With HSE06 + one-dimensional multiphonon theory, we obtain for oxygen-site bromine in alpha-aluminium oxide (net spin 1 μB at charge +4 and 2 μB at charge +3, in a metastable form at charge +3) (remark: it has rearranged away from the named sites; one charge is never the lowest (negative U); the spin is unsure; an unsure charge correction; the repulsion is overstated; such values missed their lab check badly, and real capture can be far faster) a direct nonradiative multiphonon hole capture cross section at T = 300 K, initial charge state +3 of 2.6e-24 cm², a direct nonradiative multiphonon hole capture cross section at T = 450 K, initial charge state +3 of 4.1e-23 cm², a hole capture coefficient Cp at 300 K by direct multiphonon capture, initial charge state +3 of 2.1e-17 cm³/s and a local Arrhenius activation energy of the cross-section for capturing a hole at charge +3, near 300 K of 0.19 eV.
Calculations on one Mg atom adsorbed on free-standing monolayer graphene with a pentagon-heptagon grain boundary of tilt angle 21.8° with HSE06+rVV10 on r2SCAN+rVV10 geometries (remark: the same calculation in r2SCAN+rVV10 missed its lab check) yield an E_ads at the most favorable site, referenced to the isolated atom, positive for binding of 0.02 eV, a relative energy of the permeation transition state (reference: isolated atom) of 6.56 eV, an energy at the global minimum site vs. adatom on the pristine sheet of 0.15 eV and a transition-state energy for passing through the sheet, relative to an adatom on the pristine sheet of 6.73 eV.